GFN1-xTB (tight binding) predicts that a neutral Ge vacancy (site 6 of 7) in Ge13C [I-4m2] (28-atom cell) has a near-Fermi-level density of states (DOS, window half-width ≈ 0.4 eV) of 0.254 states/eV per atom.
MACE-MPA-0 (machine-learned potential) gives neutral interstitial B in C<sub>2</sub>SiTaTi<sub>2</sub> [#164] (48-atom supercell, referenced to the pure elements) a formation energy E<sub>f</sub> of 0.5 eV.
DFT (r2SCAN) predicts that the (010) surface of La2STe2 [Cmc21] (8.8 Å film) has an EA of 2.5 eV.
r2SCANh+SOC gives a neutral vacancy on the Se sublattice in ordered Hg<sub>0.75</sub>Zn<sub>0.25</sub>S<sub>0.5</sub>Se<sub>0.5</sub> [#25] (32-atom simulation cell) a computed maximum bandgap in the neighbourhood of the Fermi energy of 1.350 eV and a computed energy separation between the highest filled and lowest empty states of 1.350 eV.
SevenNet-0 (machine-learned potential) predicts that a neutral Na interstitial in ClCuINa [#156] (36-atom supercell, referenced to the pure elements) has a formation energy E<sub>f</sub> of -1.1 eV.
DFT-PBEsol gives ordered AgIn<sub>0.5</sub>Ga<sub>0.5</sub>Te<sub>2</sub> (100) [#121] (15.7-Å-thick slab) a surface energy per unit area of 0.5 J/m².
DFT (r2SCAN) predicts that Zr substituting for Nb (4-fold site) in SrNb5O8 [P4/m] (1 in 10) has a substitutional energy of 0.1 eV.
hybrid DFT (HSE06) predicts that As substituting for N (site 1 of 6) in Ta3Nb4CN6 [P3m1] (16.7% As) has a near-Fermi-level density of states (DOS, window half-width ≈ 0.4 eV) of 0.200 states/eV per atom.